- tetragonal NbRh$_3$Al$_2$ [P4/mmm]: LDA (remark: doubtful: it includes the strain energy of another functional's geometry) ΔH$_f$ -0.89 eV/atom
- monoclinic Sc$_3$Se$_2$S$_2$ [C2/m], +3% equibiaxial strain in (001): LDA (VWN) DOS within ~0.2 eV of E$_F$ 0.333 states/eV per atom
- tetragonal Y$_2$AgCu$_3$ [P4mm]: LAK DOS within ~0.2 eV of E$_F$ 0.368 states/eV per atom
- monoclinic BaSrBi$_2$O$_2$Se$_3$ [Cm]: HSE06 (remark: without LO-TO splitting) highest Γ-point phonon frequency 560 cm-1
- spinel ZnGa$_2$O$_4$, pressure: 6 GPa: GFN1-xTB (tight binding) volume per atom 11.0 Å^3/atom
- rhombohedral MgCd$_2$Zn$_2$Te$_5$ [R3m]: GW (G0W0 from r²SCAN) calculated E$_{gap}$ 1.91 eV
- cubic Fr$_2$PdH$_6$ [Fm$\bar{3}$m], pressure: 3 GPa: PBEsol+D3(BJ) volume per atom 16.6 Å^3/atom
- trigonal RbZnLuBr$_6$ [P312]: PBEsol+D3(BJ) volume per atom 32.3 Å^3/atom
- cubic BaSrRhNiO$_6$ [F$\bar{4}$3m]: r2SCAN shear modulus (VRH average) 73.62 GPa, Hill-averaged Young's modulus 189.8 GPa, elastic stiffness c11 225.7 GPa, elastic stiffness c12 111.9 GPa, elastic stiffness c44 87.49 GPa, highest spin magnetic moment among all atomic sites 1.760 Bohr magnetons
- tetragonal Ti$_3$Ru [P4/mmm]: HSE06 (remark: doubtful: it includes the strain energy of another functional's geometry) ΔH$_f$ -0.45 eV/atom
- orthorhombic ordered GaP$_{0.5}$Sb$_{0.5}$ [Pmc2$_1$]: HSE06 ΔH$_f$ -0.32 eV/atom
- CsKLi2Se2 [P4mm]: PBEsol calculated E$_{gap}$ 2.26 eV
- monoclinic NaAuPbSe$_2$ [P2/c]: PBEsol (remark: without LO-TO splitting) highest Γ-point phonon frequency 238 cm-1
- rhombohedral Mo$_2$WB$_6$ [R$\bar{3}$m]: r²SCAN+D3(BJ)-ATM+SOC calculated E$_{gap}$ 0.00 eV
- tetragonal TaTiRu$_6$ [P4/mmm]: HISS+SOC volume per atom 13.9 Å^3/atom
- Heusler GdPd$_2$In, (001) in-plane biaxial strain of +2%, no out-of-plane cell relaxation: WC DOS within ~0.2 eV of E$_F$ 0.582 states/eV per atom, mean Fermi speed 6.112 10⁵ m/s, spin polarization near the Fermi level -1.87 %, highest spin magnetic moment among all atomic sites 6.986 Bohr magnetons